According to r2SCAN, Ag$_{3}$CuS$_{2}$ [I4$_{1}$/a, no. 88] (remark: doubtful) has a reciprocal of the direction-averaged inverse hole effective mass of 0.748 m₀.

According to r2SCAN, TiMnCoGa [F$\bar{4}$3m, no. 216] (remark: doubtful) has a density of states within about 0.2 eV of the Fermi energy of 0.848 states/eV per atom, a ⟨v$_{F}$⟩ of 2.321 10⁵ m/s, a spin polarisation of the electronic states near the Fermi level of -33.36 % and a maximum site-projected spin moment of 3.471 μ_B.

At the r2SCAN+D3(BJ) level, C5H4Br2OS2 [C2/c] (at 3 GPa) (remark: doubtful) shows an electron band mass of 0.94 m₀.

At the PET-OMat-S (machine-learned potential) level, Hf$_{2}$Ta$_{6}$SiGe$_{3}$ [C2, no. 5] shows a ΔE$_{f}$ of -0.42 eV/atom.

At the LDA+U level, Pb3RuFe2O9 [P4/mmm] shows a density of states within about 0.4 eV of the Fermi energy of 0.299 states/eV per atom, a spin polarisation of the electronic states near the Fermi level of 27.61 % and a maximum site-projected spin moment of 3.893 μ_B.

According to rVV10, Pb$_{2}$GeBr$_{6}$ [R$\bar{3}$m, no. 166] has a bulk elastic modulus of 19 GPa.

At the r2SCAN-L level, Y$_{2}$PtZn [P4/mmm, no. 123] shows a density of states within about 0.2 eV of the Fermi energy of 0.583 states/eV per atom and a ⟨v$_{F}$⟩ of 4.755 10⁵ m/s.

At the HSE06 level, Na$_{3}$Mn$_{2}$SbO$_{6}$ [C2/m, no. 12] shows a ΔE$_{f}$ of -1.82 eV/atom.

At the PBEsol+DMFT level, Hf3Zr6Ti3Fe2Se4 [P31m] (at 6 GPa) shows a max. long-lived d moment (PM state) of 0.228 μ_B, a largest unscreened (instantaneous) d-shell local moment of 1.759 μ_B and a ratio of the quasiparticle effective mass to the band mass of 1.149.

According to MACE-MPA-0 (machine-learned potential), Ba$_{2}$BiAsO$_{6}$ [Fm$\bar{3}$m, no. 225] has a bulk elastic modulus of 127 GPa.

Experimentally, unstrained Fe0.5Ni0.5 (alloy, Fm-3m) has an ordered moment of 2.6 μB (for Fe, neutron diffraction and magnetometry). According to LDA (VWN), L10 NiFe [P4/mmm, no. 123] (+2.25% [110] uniaxial strain, lateral dimensions fixed) has a density of states within about 0.2 eV of the Fermi energy of 0.698 states/eV per atom, a ⟨v$_{F}$⟩ of 4.259 10⁵ m/s, a spin polarisation of the electronic states near the Fermi level of -30.58 % and a maximum site-projected spin moment of 2.534 μ_B.

At the r2SCAN level, GdScSi [I4/mmm, no. 139] (+4.5% (001) biaxial strain, out-of-plane dimension fixed) shows a net magnetization of 2.69 μB per atom.

According to r2SCAN+D3(BJ), C16H4F6P2O2 [P-1] has a crystallographic density D$_{x}$ of 1.897 g/cm³, a ⟨d$_{NN}$⟩ of 1.305 Å, a b lattice parameter of 6.095 Å, a unit-cell edge length c of 15.75 Å and an O-site bond length averaged over the 2 nearest neighbours of 1.359 Å.

According to Stillinger-Weber (force field), Hg$_{3}$ZnSe$_{4}$ [Amm2, no. 38] has an atomic volume of 26.7 Å³/atom.

At the HSE06 level, Ti2VMo2 [R-3m] (at 2 GPa) shows a density of states within about 0.2 eV of the Fermi energy of 0.928 states/eV per atom.

According to rev-vdW-DF2, B$_{3}$N$_{2}$As [Fmm2, no. 42] has a ΔE$_{f}$ of -0.30 eV/atom.

At the LDA level, Sc$_{2}$Ag$_{2}$Cu$_{2}$MgIn [P$\bar{4}$m2, no. 115] (lattice parameters set to Sc$_{2}$Ag$_{2}$Cu$_{2}$InGa values) shows a density of states within about 0.2 eV of the Fermi energy of 0.514 states/eV per atom.

At the rVV10 level, C6H16Al2Cl4N2 [P-1] shows an atomic volume of 11.1 Å³/atom.

According to HSE06, Ca$_{2}$AuO$_{2}$Cl [R$\bar{3}$m, no. 166] (biaxially strained by -2% in the (0001) plane) has a calculated E$_{g}$^dir of 3.979 eV, a strain energy of 6.330 meV atom⁻¹ and a ⟨σ$_{∥}$⟩ (tension positive) of -2.719 GPa.

According to r2SCAN+rVV10, GaBN$_{2}$ [Aem2, no. 39] (at p = 2 GPa) has an atomic volume of 10.2 Å³/atom.

According to TPSS, HfSn$_{3}$S$_{7}$Te [P3m1, no. 156] (remark: doubtful: it includes the strain energy of another functional's geometry) has a ΔE$_{f}$ of -0.65 eV/atom.

At the PBEsol level, SnCd$_{3}$S$_{4}$ [Pm, no. 6] shows a longitudinal wave velocity of the polycrystalline aggregate of 3.397 km s⁻¹, a transverse sound velocity v$_{t}$ of the polycrystalline aggregate of 1.399 km s⁻¹ and a θ$_{D}$ from the mean sound velocity of 160.2 K.

At the PET-MAD-S 1.6+D3(BJ) (machine-learned potential) level, NaLi$_{2}$AgI$_{4}$ [Aem2, no. 39] shows a bulk elastic modulus of 17 GPa.

According to HISS, MgCrRh$_{4}$Ga$_{2}$ [P4/mmm, no. 123] has a density of states within about 0.4 eV of the Fermi energy of 0.204 states/eV per atom and a maximum site-projected spin moment of 3.230 μ_B.